Calculations on the reaction N-H* + Sb(OEt)3 → N-Sb(OEt)2* + EtOH (first ligand exchange) on β-phase Si₃N₄(0001) with surface group densities of 6.0 nm⁻² (NH₂) and 6.0 nm⁻² (NH) (1.50 nm² cell) with r2SCAN+rVV10 yield a Sb-N bond length of the newly formed bond in the product of 1.99 Å.